Simulation summary

| compound | system | method | remark | result |
|---|---|---|---|---|
| Si40O40N18C10H14 model of amorphous SiOCN with 11 at.% hydrogen | reaction Si-N + NH3 → Si-NH2 + H-N of one molecule with one Si-N bond, for cleavage of one 1.8 Å bond selected for low transition-state energy, the Si under attack bound to 1 O, 2 N and 1 C, the leaving N to 3 Si at 111° and 131° from the bond | r2SCAN+rVV10 | barely checked against measurements; the glass is a bond-switching model; probably about 0.2 eV too low, to judge by coupled cluster on molecules | barrier height ΔE‡ relative to the infinitely separated molecule and glass 0.35 eV |
| bare Co(0001) surface | reaction Ru(EtCp)2 → C14H17Ru* + H* (by C-H scission; Ru(EtCp)2 = bis(ethylcyclopentadienyl)ruthenium) at a full inhibitor layer of butanethiol (bound by BuSH → C4H9S* + ½ H2; 6.1 per nm²), A = 1.47 nm² per cell | optB88-vdW//r2SCAN+rVV10 | not checked against measurements; a surface atom is drawn up, over an unknown barrier; from a constrained structure, not a true saddle | ETS relative to the separated reactants 4.34 eV; activation barrier relative to the adsorbed state 5.02 eV; TS energy on the inhibited surface relative to that on the uninhibited surface, each at its best site 4.78 eV |
| a-Ta2O5 (4.7 OH/nm²) | reaction HfCpCl3 → Hf(C5H5)Cl2* + Cl* (HfCpCl3 = trichloro(cyclopentadienyl)hafnium), A = 1.27 nm² per cell | rev-vdW-DF2//r2SCAN+rVV10 | r2SCAN+rVV10 missed its lab check on barriers; one patch of a glass that a learned potential made; the saddle may be that of another motion; the slab has a lower form | ETS relative to the separated reactants -0.78 eV |
| bare Mo(110) surface | reaction [C5H13O2Si]* + Mo(NtBu)2(NMe2)2 → NMe2* + [C5H13O2Si]Mo(NtBu)2(NMe2)* (Mo(NtBu)2(NMe2)2 = bis(tert-butylimido)bis(dimethylamido)molybdenum) at a full inhibitor layer of trimethoxy(propyl)silane (bound by Si(nPr)(OMe)3 → SiC5H13O2* + CH2O* + ½ H2; 2.0 per nm²), A = 1.54 nm² per cell | optB88-vdW//r2SCAN+rVV10 | not checked against measurements; from a constrained structure, not a true saddle | ETS relative to the separated reactants 1.91 eV; activation barrier relative to the adsorbed state 3.06 eV |
| a-Al2O3 (7.2 OH/nm²) | reaction AlMe3 → AlMe2* + Me* (AlMe3 = trimethylaluminium) at a full inhibitor layer of (dimethylamino)trimethylsilane (bound by SiMe3(NMe2) + H* → SiC3H9* + C2H7N; 2.7 per nm²), less one molecule per cell,, A = 1.11 nm² per cell | ωB97M-V//r2SCAN+rVV10 | not checked against measurements; from a constrained structure, not a true saddle; one patch of a glass that a learned potential made; the slab has a lower form | ETS relative to the separated reactants 0.14 eV; activation barrier relative to the adsorbed state 1.96 eV; TS energy on the inhibited surface relative to that on the uninhibited surface, each at its best site 1.43 eV |
| bare TiN(100) slab | reaction MoCl5 → MoCl4* + Cl* at a full inhibitor layer of butanethiol (bound by BuSH → C4H9S* + ½ H2; 5.6 per nm²), less one molecule per cell,, A = 1.78 nm² per cell | rev-vdW-DF2//r2SCAN+rVV10 | not checked against measurements; other bonds change too; the inhibitors move aside, over an unknown barrier; the reference layer relaxed to a lower form; the top may be a constrained point on the way into the layer | ETS relative to the separated reactants 0.52 eV; TS energy on the inhibited surface relative to that on the uninhibited surface, each at its best site 5.35 eV |
| a-Hf2Si2O5N2 | reaction Si-N + NH3 → Si-NH2 + H-N of one molecule with one Si-N bond, attack at Si bearing 2 O and 2 N, one 1.7 Å bond chosen as representative, leaving N attached to 3 Si with its other bonds 122° and 123° from it | r2SCAN+rVV10 | barely checked against measurements; a learned potential made the glass; probably about 0.2 eV too low, to judge by coupled cluster on molecules; the search is unsure in glasses with a metal; the attacked bond doesn't fully break; a higher saddle may lie on the way | barrier height ΔE‡ relative to the infinitely separated molecule and glass 2.03 eV |
| bare W(110) | reaction [C4H10O3P]H* + Ru(EtCp)2 → [C4H10O3P]Ru(EtCp)* + EtCpH (Ru(EtCp)2 = bis(ethylcyclopentadienyl)ruthenium) at a full inhibitor layer of butylphosphonic acid (bound by BuPO3H2 → PC4H10O3* + ½ H2; 5.4 per nm²), 1.48 nm² cell | r2SCAN+rVV10 | not checked against measurements; from a constrained structure, not a true saddle | ETS relative to the separated reactants 6.71 eV; activation barrier relative to the adsorbed state 7.30 eV |